| compound | space group | case | functional | cleavage energy [J/m2] |
|---|---|---|---|---|
| Bi4SSe5 | C2/m | sheet, 2 layers | PBE+D3(BJ) | 0.40 |